Simulation summary

When CSi7 (P-4m2) is calculated with GFN1-xTB (tight binding), the D(E) averaged from about 0.4 eV below to about 0.4 eV above EF is 0.078 states/eV per atom.
When an Al_Ge center in MnNiGe (P63/mmc, no. 194) (under -2% of biaxial strain in the (0001) plane (on the ordered crystal's own axes), 25% Al) is calculated with RPBE, the D(E) averaged from about 0.4 eV below to about 0.4 eV above EF is 0.665 states/eV per atom, the near-EF spin polarization is -21.81 %, the net magnetic moment of the simulation cell (spin only) is 12.06 μ_B and the maximum local spin moment is 2.988 μ_B.
When a Vac_Zn⁰ center in CuZnS2 (P-4m2, no. 115) (32-atom cell) is calculated with DFT (r2SCAN), the D(E) averaged from about 0.4 eV below to about 0.4 eV above EF is 0.636 states/eV per atom.
When TiNb4AlC2 (P-6m2, no. 187) is calculated with DFT (LDA), the D(E) averaged from about 0.4 eV below to about 0.4 eV above EF is 0.696 states/eV per atom.
We ran PW91 on an O_N center (site 5 of 6) in HfZr3Ti2N6 (Amm2, no. 38) (16.7% O) and found that its D(E) averaged from about 0.4 eV below to about 0.4 eV above EF is 0.384 states/eV per atom.
When InGaAsSb (P3m1, no. 156) is calculated with DFT (PBE), the D(E) averaged from about 0.4 eV below to about 0.4 eV above EF is 0.138 states/eV per atom.
When Zr substituting for Ca in C15 CaAl2 (Fd-3m) (12.5% Zr) is calculated with DFT (PBEsol), the D(E) averaged from about 0.4 eV below to about 0.4 eV above EF is 0.457 states/eV per atom.
We ran DFT (PBEsol) on a C_N center in WMoN2 (P63/mmc, no. 194) (1 in 16) and found that its D(E) averaged from about 0.4 eV below to about 0.4 eV above EF is 0.389 states/eV per atom.
When a Vac_Ta⁰ center in TaWC (P3m1, no. 156) (27-atom cell) is calculated with WC, the D(E) averaged from about 0.4 eV below to about 0.4 eV above EF is 0.431 states/eV per atom.
When SrCd2Sb2 (P-3m1, no. 164) is calculated with DFT (PBEsol), the D(E) averaged from about 0.4 eV below to about 0.4 eV above EF is 0.045 states/eV per atom.
When Si substituting for Al in Mn2AlAs (P21) (12.5% Si) is calculated with DFT (PBE) (remark: doubtful: the average over energy may be far from the value at the Fermi level itself, and can even change the other way), the D(E) averaged from about 0.4 eV below to about 0.4 eV above EF is 0.667 states/eV per atom and the near-EF spin polarization is -16.68 %.
We ran DFT (r2SCAN) on a Vac_Ga⁰ center (site 3 of 3) in Y2CoGa8 (P4/mmm, no. 123) (33-atom cell) and found that its D(E) averaged from about 0.4 eV below to about 0.4 eV above EF is 0.343 states/eV per atom.
When a Vac_Sn⁰ center (next to 1 C) in Sn3CGe2 (P3m1, no. 156) (24-atom cell) is calculated with SCAN, the D(E) averaged from about 0.4 eV below to about 0.4 eV above EF is 0.310 states/eV per atom.
We ran DFT (PBEsol) on La2Mg5Cd3 (C222, no. 21) and found that its D(E) averaged from about 0.4 eV below to about 0.4 eV above EF is 0.724 states/eV per atom.
When a Vac_Pt⁰ center in L10-ordered PtFe (32-atom cell) is calculated with DFT (PBEsol) (remark: not the ground state), the D(E) averaged from about 0.4 eV below to about 0.4 eV above EF is 1.159 states/eV per atom, the net magnetic moment of the simulation cell (spin only) is 0.000 μ_B and the maximum local spin moment is 2.852 μ_B.
When a H_i⁰ center in HfVN2 (P-6m2, no. 187) (32-atom cell) is calculated with DFT (r2SCAN) (remark: doubtful: a missing or small moment may come from starting with too little spin, or none), the D(E) averaged from about 0.4 eV below to about 0.4 eV above EF is 0.599 states/eV per atom.
We ran DFT (PBE) on NbMoRu2 (P4/mmm, no. 123) and found that its D(E) averaged from about 0.4 eV below to about 0.4 eV above EF is 1.070 states/eV per atom.
We ran DFT (LDA) on In2SbBi (P4mm, no. 99) and found that its D(E) averaged from about 0.4 eV below to about 0.4 eV above EF is 0.355 states/eV per atom.
When a Sb_Ga⁰ center (next to 3 As and 1 Sb) in CuPt-ordered Ga2AsSb (R3m, no. 160) (28-atom cell) is calculated with PBE+D3(BJ), the D(E) averaged from about 0.4 eV below to about 0.4 eV above EF is 0.097 states/eV per atom.
When WMo3N4 (P-6m2) is calculated with DFT (PBEsol), the D(E) averaged from about 0.4 eV below to about 0.4 eV above EF is 0.400 states/eV per atom.
We ran DFT (PBE) on KIr4O8 (I4/m) (remark: doubtful) and found that its D(E) averaged from about 0.4 eV below to about 0.4 eV above EF is 0.539 states/eV per atom.
We ran DFT (r2SCAN) on Ge2SiC (Pmm2) (remark: doubtful: the cell's symmetry or starting geometry may have kept it from a lower structure) and found that its D(E) averaged from about 0.4 eV below to about 0.4 eV above EF is 0.206 states/eV per atom.
We ran DFT (PBEsol) on a N_C center (site 5 of 5) in MoSi4C5 (P3m1, no. 156) (20% N) and found that its D(E) averaged from about 0.4 eV below to about 0.4 eV above EF is 0.300 states/eV per atom.
When a B_C center in Zr2CN (R-3m, no. 166) (1 in 8) is calculated with DFT (PBEsol), the D(E) averaged from about 0.4 eV below to about 0.4 eV above EF is 0.272 states/eV per atom.